Crystal & Symmetry & Functional & Result \\
\hline
Ca-Pd-Al compound CaPdAl11 & C2/m & r²SCAN & Pd 4d orbital occupancy per atom 9.3; band center ε_4d − EF of occupied Pd states -4.65 eV; Al 3p orbital occupancy per atom 2.2; band center ε_3p − EF of occupied Al states -4.28 eV \\
Y-Ni-Zn-Ga compound YNiZnGa2 & I-4m2 & r²SCAN & Ga 4s orbital occupancy per atom 1.2; band center ε_4s − EF of occupied Ga states -6.97 eV; Ga 4p orbital occupancy per atom 2.7; band center ε_4p − EF of occupied Ga states -2.87 eV \\
Mg-Pd compound MgPd3 & Fm-3m & r²SCAN & Pd 4d orbital occupancy per atom 9.5; band center ε_4d − EF of occupied Pd states -2.40 eV \\
Ti2MoRu & P4/mmm & r²SCAN & Ti 3d orbital occupancy per atom 2.8; band center ε_3d − EF of occupied Ti states -1.72 eV; Mo 4d orbital occupancy per atom 5.5; band center ε_4d − EF of occupied Mo states -1.72 eV; Ru 4d orbital occupancy per atom 7.4; band center ε_4d − EF of occupied Ru states -2.42 eV \\
In-Ga-Sn compound In5Ga6Sn & C2/m & r²SCAN & In 5s orbital occupancy per atom 1.2; band center ε_5s − EF of occupied In states -4.64 eV; In 5p orbital occupancy per atom 1.7; band center ε_5p − EF of occupied In states -4.18 eV; Ga 4s orbital occupancy per atom 1.4; band center ε_4s − EF of occupied Ga states -5.05 eV \\
La-Rh-Bi compound La2Rh3Bi2 & I2_13 & r²SCAN & La 5d orbital occupancy per atom 2.0; band center ε_5d − EF of occupied La states -2.51 eV; La 4f orbital occupancy per atom 0.2; band center ε_4f − EF of occupied La states -1.92 eV; Rh 4d orbital occupancy per atom 8.4; band center ε_4d − EF of occupied Rh states -2.31 eV \\
C2H12FFeN6O8S2 & C2/c & r²SCAN+rVV10 & N 2p orbital occupancy per atom 4.2; normalized first moment of the occupied N 2p projected density of states about the VBM -4.77 eV; H 1s orbital occupancy per atom 0.5; normalized first moment of the occupied H 1s projected density of states about the VBM -7.31 eV; S 3p orbital occupancy per atom 1.2; normalized first moment of the occupied S 3p projected density of states about the VBM -6.28 eV \\
CaPt5 & P6/mmm & r²SCAN & Pt 5d orbital occupancy per atom 9.0; band center ε_5d − EF of occupied Pt states -3.27 eV \\
Ca3Pt3CuAs4 (calcium platinum copper arsenide) & Pmmm & r²SCAN & As 4p orbital occupancy per atom 4.0; band center ε_4p − EF of occupied As states -3.98 eV \\
Ba2RuIrSi2 (barium ruthenium iridium silicide) & P-4m2 & r²SCAN+rVV10 & Ba 5p orbital occupancy per atom 6.0; band center ε_5p − EF of occupied Ba states -13.91 eV; Ru 4d orbital occupancy per atom 7.7; band center ε_4d − EF of occupied Ru states -2.39 eV; Ir 5d orbital occupancy per atom 8.2; band center ε_5d − EF of occupied Ir states -3.24 eV \\
Fe3Pd12Ga & P4/mmm & r²SCAN & Ga 4p orbital occupancy per atom 2.0; band center ε_4p − EF of occupied Ga states -3.89 eV \\
V-Fe-Ni compound VFe4Ni15 & P4/mmm & r²SCAN & V 3d orbital occupancy per atom 4.0; band center ε_3d − EF of occupied V states -2.85 eV; Fe 3d orbital occupancy per atom 6.6; band center ε_3d − EF of occupied Fe states -3.87 eV; Ni 3d orbital occupancy per atom 8.8; band center ε_3d − EF of occupied Ni states -2.48 eV \\
MnPd3Au & C2/c & r²SCAN & Mn 3d orbital occupancy per atom 5.4; band center ε_3d − EF of occupied Mn states -3.18 eV; Pd 4d orbital occupancy per atom 9.4; band center ε_4d − EF of occupied Pd states -2.49 eV; Au 5d orbital occupancy per atom 9.7; band center ε_5d − EF of occupied Au states -4.50 eV \\
Mn-Ir-Ga compound MnIr5Ga4 & P4/mmm & r²SCAN & Mn 3d orbital occupancy per atom 5.5; band center ε_3d − EF of occupied Mn states -2.88 eV; Ir 5d orbital occupancy per atom 8.1; band center ε_5d − EF of occupied Ir states -3.46 eV; Ga 4s orbital occupancy per atom 1.0; band center ε_4s − EF of occupied Ga states -8.59 eV \\
CP2Sc6Se3 & C2/m & r²SCAN & Se 4p orbital occupancy per atom 4.8; band center ε_4p − EF of occupied Se states -4.42 eV \\
Co21Ga2B6 (cobalt gallium boride) & Fm-3m & r²SCAN & B 2p orbital occupancy per atom 2.8; band center ε_2p − EF of occupied B states -4.66 eV \\
Bi2In4S9 (bismuth indium sulfide) & P-3c1 & r²SCAN & Bi 6s orbital occupancy per atom 2.0; normalized first moment of the occupied Bi 6s projected density of states about the VBM -9.78 eV; Bi 6p orbital occupancy per atom 2.1; In 5s orbital occupancy per atom 0.9; normalized first moment of the occupied In 5s projected density of states about the VBM -6.12 eV; In 5p orbital occupancy per atom 1.5 \\
Nd2CuO4-type La2O4Pd & - & r²SCAN & La 5d orbital occupancy per atom 1.2; band center ε_5d − EF of occupied La states -2.54 eV; La 4f orbital occupancy per atom 0.2; band center ε_4f − EF of occupied La states -1.61 eV; Pd 4d orbital occupancy per atom 8.5; band center ε_4d − EF of occupied Pd states -2.47 eV \\
CoFeCrO4 & Imma & r²SCAN+U & Co 3d orbital occupancy per atom 7.2; normalized first moment of the occupied Co 3d projected density of states about the VBM -2.70 eV; Fe 3d orbital occupancy per atom 5.8; normalized first moment of the occupied Fe 3d projected density of states about the VBM -5.92 eV; Cr 3d orbital occupancy per atom 4.1; normalized first moment of the occupied Cr 3d projected density of states about the VBM -2.51 eV \\
BrH2N3Sr6 & P-3m1 & r²SCAN & N 2p orbital occupancy per atom 4.9; normalized first moment of the occupied N 2p projected density of states about the VBM -0.31 eV; H 1s orbital occupancy per atom 1.6; normalized first moment of the occupied H 1s projected density of states about the VBM -3.01 eV; Br 4p orbital occupancy per atom 5.7; normalized first moment of the occupied Br 4p projected density of states about the VBM -4.11 eV \\
Ni6SbTe2 & I4mm & r²SCAN & Te 5s orbital occupancy per atom 1.8; band center ε_5s − EF of occupied Te states -12.62 eV; Te 5p orbital occupancy per atom 4.3; band center ε_5p − EF of occupied Te states -4.65 eV \\
Ba3SrPt2O9 (barium strontium platinum oxide) & P-3m1 & r²SCAN & Ba 5p orbital occupancy per atom 5.9; band center ε_5p − EF of occupied Ba states -11.47 eV; Pt 5d orbital occupancy per atom 7.3; band center ε_5d − EF of occupied Pt states -4.70 eV; O 2p orbital occupancy per atom 5.1; band center ε_2p − EF of occupied O states -2.69 eV \\
C4H4O2N2 & P2_1/c & r²SCAN+rVV10 & C 2p orbital occupancy per atom 2.5; normalized first moment of the occupied C 2p projected density of states about the VBM -5.73 eV; H 1s orbital occupancy per atom 0.6; normalized first moment of the occupied H 1s projected density of states about the VBM -6.80 eV; O 2p orbital occupancy per atom 4.5; normalized first moment of the occupied O 2p projected density of states about the VBM -3.01 eV \\
YCoSi2 (yttrium cobalt silicide) & P2_1/m & r²SCAN & Y 4d orbital occupancy per atom 2.3; band center ε_4d − EF of occupied Y states -2.88 eV; Co 3d orbital occupancy per atom 8.0; band center ε_3d − EF of occupied Co states -2.24 eV; Si 3p orbital occupancy per atom 2.9; band center ε_3p − EF of occupied Si states -3.85 eV \\
AsNRuTh & P4/nmm & r²SCAN & As 4s orbital occupancy per atom 1.6; band center ε_4s − EF of occupied As states -11.59 eV; As 4p orbital occupancy per atom 3.4; band center ε_4p − EF of occupied As states -3.91 eV; N 2p orbital occupancy per atom 3.8; band center ε_2p − EF of occupied N states -2.63 eV \\
C12H20Cl2N2OPt & P-1 & r²SCAN+rVV10 & N 2p orbital occupancy per atom 3.8; normalized first moment of the occupied N 2p projected density of states about the VBM -6.72 eV; H 1s orbital occupancy per atom 0.7; normalized first moment of the occupied H 1s projected density of states about the VBM -5.78 eV; Pt 5d orbital occupancy per atom 8.6; normalized first moment of the occupied Pt 5d projected density of states about the VBM -1.37 eV \\
Ca-Pd-Zn-Ga compound Ca2PdZn4Ga3 & P-4m2 & r²SCAN & Pd 4d orbital occupancy per atom 9.5; band center ε_4d − EF of occupied Pd states -3.05 eV; Zn 3d orbital occupancy per atom 10; band center ε_3d − EF of occupied Zn states -7.53 eV; Ga 4s orbital occupancy per atom 1.6; band center ε_4s − EF of occupied Ga states -6.47 eV \\
LaBiSnO6 (lanthanum bismuth tin oxide) & P-31c & r²SCAN & La 5d orbital occupancy per atom 1.0; normalized first moment of the occupied La 5d projected density of states about the VBM -2.07 eV; La 4f orbital occupancy per atom 0.2; normalized first moment of the occupied La 4f projected density of states about the VBM -1.10 eV; Bi 6s orbital occupancy per atom 1.0; normalized first moment of the occupied Bi 6s projected density of states about the VBM -8.20 eV \\
B2BaO6Ru & R-3c & r²SCAN & O 2p orbital occupancy per atom 4.9; normalized first moment of the occupied O 2p projected density of states about the VBM -4.75 eV \\
Pd12PtSb3 (palladium platinum antimonide) & P4/mmm & r²SCAN & Pd 4d orbital occupancy per atom 9.3; band center ε_4d − EF of occupied Pd states -2.82 eV; Pt 5d orbital occupancy per atom 9.1; band center ε_5d − EF of occupied Pt states -2.40 eV; Sb 5s orbital occupancy per atom 1.6; band center ε_5s − EF of occupied Sb states -9.98 eV \\
Pd8Sn2Sb (palladium tin antimonide) & C2/m & r²SCAN & Sb 5s orbital occupancy per atom 1.5; band center ε_5s − EF of occupied Sb states -10.33 eV; Sb 5p orbital occupancy per atom 3.2; band center ε_5p − EF of occupied Sb states -4.47 eV \\
Sn2MoO6 (tin molybdenum oxide) & P4_2/mnm & r²SCAN+U & O 2p orbital occupancy per atom 5.0; normalized first moment of the occupied O 2p projected density of states about the VBM -3.88 eV \\